{"formula": "In5N2P3", "sg": "Cm", "xc": "r2SCAN meta-GGA", "mean atomic volume [A^3/atom]": 21.1}
{"formula": "ordered Al0.25Ga0.75SF", "sg": "P3m1", "xc": "HSE06+D3", "remark": "doubtful", "m_h* (harmonic average over directions) [m_0]": 0.563}
{"formula": "MgScPd4Sn2", "sg": "R-3m", "case": "neutral Sn vacancy, 32-atom cell, from the pure elements", "xc": "GAM", "remark": "doubtful: it includes the strain energy of another functional's geometry", "ΔE_f [eV]": 2.66}
{"formula": "Ti7Al", "sg": "Fm-3m", "case": "neutral Al-on-Ti antisite (next to 2 Al and 10 Ti), 32-atom cell, Ti-rich", "xc": "PET-OMat-S (machine-learned potential)", "ΔE_f [eV]": -0.04}
{"formula": "ZrNb3C3", "sg": "R3m", "xc": "MACE-MPA-0 (machine-learned potential)", "ΔH_f [eV atom⁻¹]": -0.56}
{"formula": "FrPbCO3F", "sg": "P-6m2", "case": "(11-20) facet, t_film = 8.1 Å", "xc": "r2SCAN meta-GGA", "remark": "doubtful: the cells may differ in a second way, such as a distortion that only some of them made, so their differences needn't come from the stated change", "surface energy γ [J/m2]": 0.26}
{"formula": "PuNiC2", "sg": "Amm2", "case": "(010) facet, t_film = 4.5 Å", "xc": "rVV10", "surface energy γ [J/m2]": 2.00}
{"formula": "HfNbZn2", "sg": "P4/mmm", "xc": "r2SCAN meta-GGA", "lattice constant a [Å]": 4.135, "c [Å]": 3.917}